DFT results

DFT (r2SCAN) predicts that a dilute K solute in delta′-NbN in P63/mmc has a ΔH_sol(K on Nb site) of 3.16 eV, a solution energy of K on the Nb site at saturation of 3.53 eV, a ΔV per K-for-Nb substitution of 6.1 Å³ and a K–vacancy binding energy for K on the Nb site of 0.36 eV.